| crystal | symmetry | case | method | remark | result |
|---|---|---|---|---|---|
| AlHCl2_ads → AlHCl_ads + Cl_ads on aluminum-terminated Ni2Al3(10-11) | - | - | r2SCAN+rVV10//rev-vdW-DF2 | the same calculation in rev-vdW-DF2 missed its lab check | activation energy from the adsorbed reactant 0.34 eV; Ea,app (from the gas-phase reactant) -2.17 eV |
| phosphorus atom adsorbed on the (100) surface of copper | - | 1.7 P atoms/nm², most stable site | RPBE on rescaled rev-vdW-DF2 geometries | the same calculation in rev-vdW-DF2 missed its lab check on pure metals | energy change on dissociating gaseous PH3 into one P adatom and 3/2 H2(g) (negative if energy is released) -0.71 eV |
| anatase titania | - | N on the O site paired with Y on the Ti site (N_{O}–Y_{Ti}), charge -1, spin 1/2, about C2v symmetry, nucleus: O with 3 Ti at 1.84 to 2.01 Å, 3.91 Å from the atom with the most spin, mean of 2 alike | r2SCAN on HSE06 geometries | this charge is never the stable one; in a test radical the isotropic part was over 25% off the all-electron value | isotropic part of the ¹⁷O hyperfine tensor 2.36 MHz; anisotropic part b of the ¹⁷O hyperfine interaction (A∥ = a_iso + 2b) 0.17 MHz |
| amorphous GeSe2 network | - | reaction Ge-Se + H2S → Ge-SH + H-Se of one molecule with one Ge-Se bond, lowest found in a search over such bonds | r2SCAN+rVV10 | barely checked against measurements; a learned potential made the glass; probably about 0.2 eV too low, to judge by coupled cluster on molecules; the attacked bond doesn't fully break | energy of the transition state with respect to the separated reactants (free molecule and glass) 0.40 eV |
| hafnon (hafnium orthosilicate) | - | interstitial Mn (Mn_{i}) diffusion, path: the lowest for long-range travel along one line, charge +3 | DFT (PBEsol) | the supercell may bias an open shell's anisotropy; not checked against measurements | lowest eigenvalue of the saddle-point elastic dipole tensor relative to the orientation-averaged ground state (positive for lattice expansion) -2.8 eV; middle eigenvalue of ΔP = P_saddle − ⟨P_ground state⟩, with ⟨ ⟩ the average over orientations (positive for lattice expansion) 1.0 eV; max. principal value of the migration dipole tensor, transition state minus orientational average of the ground state (> 0 for expansion) 3.2 eV |
| N adsorbed on clean Al(100), coverage 0.8 nm⁻² | - | removal of one surface atom as Al(g), 1.27 nm² cell | RPBE//r2SCAN+rVV10 | not checked against measurements; a rebuilt layer, which a real surface needn't reach; an upper bound | lowest removal energy found among the sites, with any ligands supplied by the surface 3.90 eV |
| wurtzite AlN | P63mc | Ti on Al's site next to interstitial H, charge -1, spin 1/2, about Cs symmetry, nucleus: Al with 4 N at 1.85 to 1.91 Å, 3.22 Å from the atom with the most spin | hybrid DFT (HSE06) | - | ²⁷Al quadrupolar coupling constant -4.24 MHz; electric field gradient asymmetry parameter 0.75; integrated spin magnetization in the atom's Voronoi volume 0.005 electrons; PAW-sphere s spin population of the atom 0.001 electrons; local p-channel spin population (PAW-sphere projection) 0.002 electrons; d-orbital spin population in the atom's PAW sphere 0.001 electrons |
| amorphous In-Ga-Zn oxide (In:Ga:Zn = 2:1:3) | - | Zn atom (with a share of the trapped electrons; neighbours O at 1.95, 2.04 and 2.11 Å; nearest metal In at 2.71 Å; 4.38 Å from the defect) at an O vacancy holding one H (charge -1; as H on metal; the missing O was bonded to 2 In and 1 Ga; nearest metals Ga at 2.0 Å, In at 2.4 Å, In at 2.4 Å, Zn at 3.1 Å and Ga at 3.1 Å) | LAK ΔSCF on r2SCAN geometries | not checked against measurements; a learned potential made the glass; it may ionize in a larger cell; metals trap two of the electrons, and in HSE06 such forms are almost never as stable as charge +1; includes a lasting rearrangement of the glass; without the cell's charged background, about 0.2 eV higher per unit of positive charge | Zn 2p binding energy relative to the average for zinc in the defect-free film -0.11 eV |